Computed values

| Crystal | Space group | Theory | Remark | Result |
|---|---|---|---|---|
| α-cristobalite GeO2 | P41212 | r²SCAN | signs depend on the cell's orientation | ionic Pockels coefficient r41 0.28 pm/V |
| ZnBeTe₂ | Cm, no. 8 | r²SCAN and r²SCAN+rVV10 | signs depend on the cell's orientation | ionic Pockels coefficient r11 0.16 pm/V; ionic Pockels coefficient r42 -0.09 pm/V; ionic Pockels coefficient r23 -0.34 pm/V; ionic Pockels coefficient r31 -0.08 pm/V; ionic Pockels coefficient r53 -0.19 pm/V; ionic Pockels coefficient r33 0.05 pm/V |
| SrBiO2(NO3) | Cm | r²SCAN | signs depend on the cell's orientation | ionic Pockels coefficient r21 -2.78 pm/V; ionic Pockels coefficient r42 0.27 pm/V; ionic Pockels coefficient r33 -1.14 pm/V; ionic Pockels coefficient r23 -0.18 pm/V; ionic Pockels coefficient r62 -0.15 pm/V; ionic Pockels coefficient r13 0.29 pm/V |
| SrSnSi₃O₉ | P-6c2, no. 188 | r²SCAN | signs depend on the cell's orientation | ionic Pockels coefficient r22 -0.55 pm/V |
| Mg₃Si₄O₁₀(O₂) | Cc, no. 9 | r²SCAN and r²SCAN+rVV10 | signs depend on the cell's orientation | ionic Pockels coefficient r33 0.01 pm/V; ionic Pockels coefficient r62 -0.01 pm/V; ionic Pockels coefficient r13 0.01 pm/V; ionic Pockels coefficient r23 0.00 pm/V; ionic Pockels coefficient r42 0.00 pm/V; ionic Pockels coefficient r51 0.00 pm/V |
| CaGa2O4 | Pna21 | r²SCAN | signs depend on the cell's orientation | ionic Pockels coefficient r13 1.05 pm/V; ionic Pockels coefficient r23 0.42 pm/V; ionic Pockels coefficient r42 0.39 pm/V; ionic Pockels coefficient r33 0.33 pm/V; ionic Pockels coefficient r51 0.17 pm/V |
| AgAlSiO₄ | I-4, no. 82 | r²SCAN | signs depend on the cell's orientation | ionic Pockels coefficient r13 1.82 pm/V; ionic Pockels coefficient r51 1.09 pm/V; ionic Pockels coefficient r63 -0.54 pm/V; ionic Pockels coefficient r41 -0.49 pm/V |
| BaMgTe₂O₇ | Ama2, no. 40 | r²SCAN | signs depend on the cell's orientation | ionic Pockels coefficient r23 1.13 pm/V; ionic Pockels coefficient r13 1.12 pm/V; ionic Pockels coefficient r33 2.99 pm/V; ionic Pockels coefficient r51 0.56 pm/V; ionic Pockels coefficient r42 0.18 pm/V |